DFT results

Task: estimate the HSE06-D3//r2SCAN+rVV10 result for GeCl₄ on clean α-Al₂O₃(0001) (adsorbed as the whole molecule, 0.73 per square nanometre) (remark: not checked against measurements; at best metastable, as a reacted form is lower in r2SCAN+rVV10).
Answer: ΔE_ads (negative means binding) -0.95 eV

Task: estimate the vdW-DF2 result for RuCp2 adsorbed on TiN(111), with a full layer of O in the places of the next N, and H on one O in three (adsorbed as the whole molecule, 1.08 per square nanometre) (remark: not checked against measurements; an idealized termination).
Answer: ΔE_ads (negative means binding) -0.76 eV

Q: What does HSE06-D3//r2SCAN+rVV10 give for AlCl₃ adsorption on Si(100)-2×1 with a single Cl on each atom of every dimer (adsorbed as the whole molecule, 0.85 per square nanometre) (remark: not checked against measurements; counts from the monomer, though the vapour can be largely dimers)?
A: The ΔE_ads (negative means binding) is -0.57 eV.

Task: estimate the r2SCAN+rVV10//rev-vdW-DF2 result for SiBr₃CH₃(ads) on TiSi₂(021) (C49 structure, Si termination, a < c < b) (remark: the same calculation in rev-vdW-DF2 missed its lab check).
Answer: binding energy to the surface (negative if bound) -0.46 eV and E_f (vs. CH₄(g), SiH₄(g), HBr(g), H₂(g)) -2.81 eV

Q: What does ωB97M-V//r2SCAN+rVV10 give for Pd(acac)2 adsorbed on α-cristobalite SiO2(101) with 4.9 single silanols per nm² (adsorbed as the whole molecule, 0.61 per square nanometre) (remark: the same calculation in r2SCAN+rVV10 missed its lab check)?
A: The ΔE_ads (negative means binding) is -1.57 eV.

Task: estimate the RPBE-D3//r2SCAN+rVV10 result for InMe3 adsorbed on β-Si3N4(0001) with 6.0 NH2 and 6.0 NH per nm² (adsorbed as the whole molecule, 0.67 per square nanometre) (remark: not checked against measurements).
Answer: ΔE_ads (negative means binding) -0.97 eV

Q: What does r2SCAN+rVV10//rev-vdW-DF2 give for adsorbed CH₃I on W(110) (remark: the same calculation in rev-vdW-DF2 missed its lab check)?
A: The binding energy to the surface (negative if bound) is -1.43 eV and the formation energy w.r.t. CH₄(g) + HI(g) + H₂(g) is -0.69 eV.

Q: What does r2SCAN+rVV10 give for atomic Cl adsorbed on H-covered Ru(0001) (1 ML H in fcc sites) (areal density of adsorbates: 0.99 nm⁻²) (remark: not checked against measurements)?
A: The ΔE_ads (negative means binding) is -2.47 eV and the adsorption energy E_ads, with ½ E(Cl₂) as the adsorbate reference is -1.16 eV.